Computed values

Task: estimate the r2SCAN+rVV10 result for C$_{14}$H$_{22}$O$_{8}$P$_{2}$S$_{2}$ (space group P-1).
Answer: theoretical E$_{g}$ 3.20 eV

Q: What does r2SCAN give for Ca$_{2}$Fe$_{2}$CP$_{2}$ (space group C2/m)?
A: The mean Ca Bader volume is 13.0 Å³, the mean Fe Bader volume is 11.8 Å³, the mean C Bader volume is 14.6 Å³ and the mean P Bader volume is 24.1 Å³.

Q: What does r2SCAN give for ScNb$_{2}$C$_{2}$ (space group C2/c)?
A: The unscreened free-carrier plasma energy ħω_p is 2.98 eV, the smallest principal value of unscreened ħω_p is 2.34 eV, the lowest plasmon energy ħω_pl is 20.64 eV, the solar absorptance of an opaque sample is 46 %, the luminous transmittance of a 10 nm thick film is 32 % and the width of the photon-energy range with hyperbolic dispersion is 0.00 eV.

Q: What does HSE06 give for LaCuMgFeO$_{6}$ (space group Pc)?
A: The magnitude of the largest Fe magnetic moment within atomic spheres is 3.26 Bohr magnetons.

Q: What does r2SCAN give for Zr2Ti2N3 (space group C2/m)?
A: The Zr 4d partial density of states at the Fermi level per eV per Zr atom is 0.52, the Ti 3d partial density of states at the Fermi level per eV per Ti atom is 0.86 and the N 2p partial density of states at the Fermi level per eV per N atom is 0.12.

Task: estimate the r2SCAN result for Ca3Pt2Zn2P4 (space group P-3m1).
Answer: wavelength of the dip in reflectivity 520 nm and dip reflectance 23 %

Q: What does r2SCAN+rVV10 give for Cs$_{3}$SmEr$_{2}$S$_{6}$ (space group C2/m)?
A: The NN Er–S separation is 2.74 angstrom, the NN Sm–S separation is 2.81 angstrom and the NN Cs–S separation is 3.42 angstrom.

Q: What does r2SCAN give for Mg$_{4}$Ag$_{2}$Zn$_{3}$ (space group P-3m1)?
A: The volume per atom is 17.4 Å3/atom.

Q: What does r2SCAN+rVV10 give for CH$_{4}$Co$_{2}$O$_{7}$P$_{2}$ (space group C2/c)?
A: The formation energy per atom is -1.44 eV/atom.

Task: estimate the r2SCAN+rVV10 shifted to the HSE06 gap result for AcGaS3 (space group C2/m).
Answer: 589 nm refractive index for polarization 35° off the c-axis 2.45, n$_{b}$(589 nm) 2.53 and index of refraction at 36° to the a-axis for a wavelength of 589 nm 2.56

Task: estimate the r2SCAN result for Sr$_{2}$NbO$_{4}$ (space group I4/mmm).
Answer: σ$_{abs}$/V for a small spherical nanoparticle in water at λ = 400–700 nm 4.0 μm²/μm³ and σ$_{abs}$/V for a small spherical nanoparticle in water at λ = 700–1350 nm 27 μm²/μm³

Task: estimate the r2SCAN result for EuNi$_{2}$Si$_{2}$N (space group I4/mmm).
Answer: net magnetization 0.00 μ_B/atom

Q: What does r2SCAN give for MgCu2P4 (space group Fddd)?
A: The modulus of the copper nuclear quadrupole coupling e²Qq/h is 13.9 MHz, the highest Cu NQR frequency is 6.95 MHz, the EFG tensor eigenvalue V$_{zz}$ for P is -9.15 ×10²¹ V/m² and the P-site field-gradient asymmetry parameter is 0.91.

Task: estimate the r2SCAN+U+rVV10 result for Mn(N2H5)Cl3·2H2O (space group P21/c).
Answer: formation energy relative to the convex hull 83 meV per atom and calculated density 2.07 g/cm3

Task: estimate the r2SCAN+rVV10 result for CsRb2HfBr8 (space group P2/m).
Answer: formation energy per atom -1.72 eV/atom

Task: estimate the r2SCAN+rVV10 result for TaF$_{5}$ (space group C2/m).
Answer: elastic constant C$_{11}$ 46.7 GPa, elastic constant C$_{12}$ 10.3 GPa, elastic constant C$_{13}$ 6.4 GPa, elastic constant C$_{22}$ 45.1 GPa, elastic constant C$_{23}$ 9.0 GPa and elastic constant C$_{33}$ 38.8 GPa

Q: What does r2SCAN give for Zr5SbP2 (space group I4/mcm)?
A: The density of states at the Fermi level with spin-orbit coupling is 0.45 per eV per atom.

Q: What does r2SCAN give for Ag$_{4}$In (space group Fdd2)?
A: The EFG tensor eigenvalue V$_{zz}$ for In is -2.34 ×10²¹ V/m², the In-site field-gradient asymmetry parameter is 0.49, the modulus of the indium nuclear quadrupole coupling e²Qq/h is 43.7 MHz and the highest In NQR frequency is 7.13 MHz.

Q: What does r2SCAN give for Ti6ZnSn (space group P-6m2)?
A: The maximum ρλ over the transport axes is 50.0 ×10⁻¹⁶ Ω m² and the current spin polarisation P is 27 %.

Task: estimate the r2SCAN result for TiV$_{2}$Sn (space group P4$_{2}$/mmc).
Answer: ε′(633 nm) 4.7 and Im(ε) at 633 nm 23

Q: What does r2SCAN give for WNi4 (space group I4/m)?
A: The ε′(633 nm) is 11 and the Im(ε) at 633 nm is 35.

Task: estimate the r2SCAN result for HfCr$_{6}$P$_{4}$ (space group P-6m2).
Answer: G-modulus 107 GPa, tensile modulus 254 GPa, Poisson ratio (ν) 0.19, calculated density 6.98 g/cm3, bulk modulus −V(∂P/∂V) 135 GPa and universal anisotropy index (5G_V/G$_{R}$ + K$_{V}$/K$_{R}$ − 6) 0.13

Task: estimate the r2SCAN result for Sr$_{5}$Pb$_{3}$ (space group I4/mcm).
Answer: σ$_{abs}$/V for a small spherical nanoparticle in water at λ = 400–700 nm 17 μm²/μm³ and σ$_{abs}$/V for a small spherical nanoparticle in water at λ = 700–1350 nm 2.9 μm²/μm³

Task: estimate the r2SCAN shifted to the HSE06 gap result for Tl$_{2}$Cr$_{2}$GeS$_{6}$ (space group C2/m).
Answer: 589 nm refractive index for polarization 24° off the c-axis 3.57, refractive index at 589 nm for light polarized at 38° to b 3.65 and index of refraction at 33° to the a-axis for a wavelength of 589 nm 3.72